We ran r²SCAN on r²SCAN+rVV10 geometries on a surface O atom (bonded to H and Si, and to Ga of the adsorbate; donating an H bond to O; 0.1 Å below the adsorbate-free surface's top heavy atom) beside intact adsorbed GaCl3 on α-cristobalite SiO2(101) with 4.9 single silanols per nm² (coverage 0.61 per nm²) and found that its Bader charge on O in the ground state is -1.47 e and its Bader charge on O in the core-hole state, including the charge of the hole is -0.91 e. We ran r²SCAN on a Sn–vacancy defect pair (Sn(In)–Vac(Zn)) in InGaZnO4 [P2/m, monoclinic] (Ga and Zn ordered in rows, charge -1, on the In site with 6 O at 2.17 to 2.23 Å, atom: O with 1 Sn at 2.02 Å and 2 In at 2.12 to 2.13 Å, 2.0 Å from the defect) and found that its ground-state Bader charge of O is -1.22 e and its change in O Bader charge relative to the perfect crystal is 0.06 e. When Si on Hf's site in HfZrO4 [Pc] (polar orthorhombic phase, Hf and Zr in alternate (001) planes, charge 0) is calculated with r²SCAN, the net Bader charge of one oxygen atom located 3.4 Å from the centre of the defect is -1.32 e, the net Bader charge of one hafnium atom located 3.4 Å from the centre of the defect is 2.63 e, the average Bader charge of 2 Zr atoms 3.5 Å from the defect center is 2.67 e and the average Bader charge of 2 Zr atoms 3.9 Å from the defect center is 2.68 e. We ran r²SCAN on Bi at the Ga position (Bi(Ga)) in monoclinic Ga2O3 (charge 0, on the Ga site with 6 O at 1.94 to 2.07 Å, atom: O with 3 Ga at 1.86 to 1.99 Å, 3.1 Å from the defect) and found that its ground-state Bader charge of O is -1.30 e and its change in O Bader charge relative to the perfect crystal is 0.00 e.